Crystal & Symmetry & System & Functional & Remark & Electron effective mass [m₀] & observed \\
\hline
CdF$_{4}$Sr & R$\bar{3}$m, no. 166 & - & GLLB-SC & - & 0.66 & - \\
SiC & P3m1 & at 1.5 GPa & GFN1-xTB (tight binding) & - & 0.60 & SiC (α, P63mc) at ambient pressure: electron mass 0.6 m_e (averaged effective mass) \\
β-NaFeO2-type MgN$_{2}$Si & - & +1.6% isotropic strain within the (001) plane & GGA-PBE & - & 0.34 & - \\
BrGeI$_{2}$Rb & Cm, no. 8 & uniaxially strained by +3.6% along [001] & GGA-PBEsol & - & 0.26 & - \\
ClScTe & - & free-standing 2D crystal, ε = +2% along the shortest lattice translation, zero transverse strain & DFT-LDA & - & 0.89 & - \\
O$_{4}$SZn & F$\bar{4}$3m, no. 216 & - & GGA-PBE & - & 0.51 & - \\
CdMgTe$_{3}$Zn & P3m1, no. 156 & - & r²SCAN & - & 0.14 & - \\
HfZrO4 & Pmmm & - & GGA-PBEsol & - & 0.75 & - \\
Li4NaF5 & I4/mmm & +3.38% shear strain between [001] and [100] & PBE+D4 & - & 0.83 & - \\
C$_{5}$Si$_{4}$Sn & Cm, no. 8 & uniaxial strain ∥ [010]: +1%, transverse dimensions constant & GGA-PBEsol & - & 0.30 & - \\
LiNaOS & P3m1, no. 156 & - & r²SCAN & - & 0.60 & - \\
YTaBr$_{7}$Cl & P1, triclinic & biaxially strained by +2.4% in the (100) plane, cell otherwise fixed & PBE+D3(BJ) & doubtful & 1.98 & - \\
Bi2Sb2Se3Te3 & R3m & -3% biaxial strain in the (0001) plane, other dimensions held & PBE+D4 & doubtful: the gap is so narrow that the bands may be inverted & 0.11 & - \\
2H-AlN & - & -0.5% isotropic strain within the (10$\bar{1}$0) plane & revPBE+D3(BJ) & - & 0.33 & - \\
GeO$_{4}$Si & C2/m, no. 12 & 3 GPa & vdW-DF-cx & - & 0.38 & - \\
BrI$_{2}$PbRb & P4/mmm, no. 123 & 2 GPa & PBE+D3 & - & 0.11 & - \\
wurtzite SiGe & P63mc & - & MS2 & - & 0.28 & - \\
alpha-N$_{3}$Na & - & 6 GPa & GGA-PBEsol & doubtful & 2.10 & - \\
AlO$_{8}$Si$_{2}$Ta & I$\bar{4}$m2, no. 119 & in the unit cell of ScSi$_{2}$TaO$_{8}$ & GGA-PBE & - & 1.41 & - \\
ilmenite CdO$_{3}$Sn & - & - & GGA-PBEsol & - & 0.16 & - \\
Ge$_{2}$O$_{8}$SiSn & C2/m, no. 12 & - & DFT-LDA & - & 0.28 & - \\
GaAlN2 & Cm & - & GGA-PBE & - & 0.24 & - \\
ilmenite-type MnNiO3 & R-3 & - & r²SCAN & - & 2.79 & - \\
O$_{4}$TaY & P2$_{1}$, no. 4 & +2.25% [001]/[010] shear strain & GGA-PBE & - & 1.34 & - \\